Calculations on the (100) face of Sn₂Rh₂Sr (#139) (4.4 Å film) with PBEsol (remark: doubtful) yield a density of states within about 0.2 eV of the Fermi level of 0.798 states/eV per atom. With HSE06, we obtain for the (001) face of Ga₃Sr₂ (#63) (6.5 Å film) a density of states within about 0.2 eV of the Fermi level of 0.468 states/eV per atom. Calculations on the (110) face of Ni₂MgSb (#225) (8.6 Å film) with r²SCAN (remark: doubtful) yield a density of states within about 0.2 eV of the Fermi level of 0.495 states/eV per atom. With r2SCAN+D3(BJ), we obtain for a 2D sheet of Ag₂BrCl₃ (#6) (1 layer) a density of states within about 0.2 eV of the Fermi level of 1.089 states/eV per atom. With LDA, we obtain for In₂Sb₂Se₃Te₃ (#12) a density of states within about 0.2 eV of the Fermi level of 0.415 states/eV per atom. With PBEsol, we obtain for the (100) face of Ru₂BaGe₂ (#70) (7.9 Å film) a density of states within about 0.2 eV of the Fermi level of 0.822 states/eV per atom. Calculations on the (101) face of NiV (#129) (10.3 Å film) with MVS yield a density of states within about 0.2 eV of the Fermi level of 1.020 states/eV per atom. With r2SCAN+rVV10, we obtain for the (001) face of Ag₄Au₃ (#12) (12.5 Å film) (remark: doubtful) a density of states within about 0.2 eV of the Fermi level of 0.240 states/eV per atom. With LDA, we obtain for the (110) face of AlFeMnNb (#216) (6.2 Å film) a density of states within about 0.2 eV of the Fermi level of 0.988 states/eV per atom, a spin polarisation near the Fermi level of -29.06 % and a largest spin moment on one atom of 2.308 μB. With HISS, we obtain for the (110) surface of Mg2La3In (P4/mmm) (8.3 Å film) a density of states within about 0.2 eV of the Fermi level of 0.913 states/eV per atom. With HSE06, we obtain for the (110) face of Cu₈Si (#139) (16.0 Å film) a density of states within about 0.2 eV of the Fermi level of 0.249 states/eV per atom. Calculations on Cu₅AgNi₂ (#25) with r²SCAN yield a density of states within about 0.2 eV of the Fermi level of 0.491 states/eV per atom. With r²SCAN, we obtain for Rh₂IrTi₃ (#123) a density of states within about 0.2 eV of the Fermi level of 1.023 states/eV per atom. With HSE06, we obtain for the (100) face of NiHfSi₃ (#65) (7.7 Å film) a density of states within about 0.2 eV of the Fermi level of 0.258 states/eV per atom. With PBEsol, we obtain for a (101)-oriented slab of CoFe₄Si (about 11 Å thick (on the ordered crystal's own axes)) a density of states within about 0.2 eV of the Fermi level of 0.708 states/eV per atom, a spin polarisation near the Fermi level of -21.10 % and a largest spin moment on one atom of 2.950 μB. With HSE06, we obtain for GeSi₃C (#166) a density of states within about 0.2 eV of the Fermi level of 0.026 states/eV per atom. Calculations on the (112̄0) face of Al₃Pd₄Hf (#166) (8.8 Å film) with HSE06 (remark: doubtful) yield a density of states within about 0.2 eV of the Fermi level of 0.384 states/eV per atom. With r²SCAN, we obtain for the (110) face of InPtZr (#216) (6.7 Å film) a density of states within about 0.2 eV of the Fermi level of 1.246 states/eV per atom. With r²SCAN, we obtain for SrY4In5 (P4/mmm) a density of states within about 0.2 eV of the Fermi level of 0.517 states/eV per atom. Calculations on the (001) surface of Au5Ag6Cu (Immm) (12.0 Å film) with vdW-DF2 yield a density of states within about 0.2 eV of the Fermi level of 0.265 states/eV per atom. With HSE06, we obtain for the (101) face of Au₄Pd₂Ca (#139) (4.2 Å film) (remark: doubtful) a density of states within about 0.2 eV of the Fermi level of 0.270 states/eV per atom. With LDA+SOC, we obtain for the (100) face of AlGa₃Ca (#107) (10.8 Å film) a density of states within about 0.2 eV of the Fermi level of 0.357 states/eV per atom. Calculations on the (010) face of HT-PtTiGe (5.8 Å film) with HSE06 yield a density of states within about 0.2 eV of the Fermi level of 0.473 states/eV per atom. With HSE06, we obtain for the (100) face of GaInZn₂Sr (#44) (8.7 Å film) a density of states within about 0.2 eV of the Fermi level of 0.345 states/eV per atom. With BEEF-vdW, we obtain for the (100) face of MoTaO₄ (#65) (10.4 Å film) a density of states within about 0.2 eV of the Fermi level of 0.471 states/eV per atom. Calculations on the (10-10) surface of ReB2-type RuB2 (P63/mmc) (7.5 Å film) with r²SCAN (remark: doubtful) yield a density of states within about 0.2 eV of the Fermi level of 0.274 states/eV per atom. With SG4, we obtain for the (100) face of ZrScS (#129) (3.6 Å film) a density of states within about 0.2 eV of the Fermi level of 0.996 states/eV per atom. With PBEsol, we obtain for the (100) face of BiPd₃ (#51) (16.4 Å film) a density of states within about 0.2 eV of the Fermi level of 0.495 states/eV per atom. With MGGAC, we obtain for the (110) surface of TaWCr2 (Fm-3m) (8.6 Å film) a density of states within about 0.2 eV of the Fermi level of 0.889 states/eV per atom. With HISS+SOC, we obtain for the (100) face of CoTa₄Si (#97) (6.1 Å film) a density of states within about 0.2 eV of the Fermi level of 0.672 states/eV per atom. With r²SCAN, we obtain for the (101) face of AgCa₂ (#140) (12.2 Å film) (remark: doubtful) a density of states within about 0.2 eV of the Fermi level of 0.761 states/eV per atom. Calculations on a (110)-oriented slab of InAuMgCa (about 12 Å thick (on the ordered crystal's own axes), with Cd for the outermost In) with MS-B86bl (remark: doubtful) yield a density of states within about 0.2 eV of the Fermi level of 0.572 states/eV per atom.